Simulation summary

## ZnBeS<sub>2</sub> in P3m1, trigonal
DFT-LDA results
reciprocal of the direction-averaged inverse hole effective mass: 0.537 m_0

## C in Fd-3m, -0.8% uniaxial strain along [001]
GW (G₀W₀@PBE) results
computed electronic band gap: 5.3 eV
experiment: unstrained C (diamond, Fd-3m): band gap = 5.5 eV (bulk)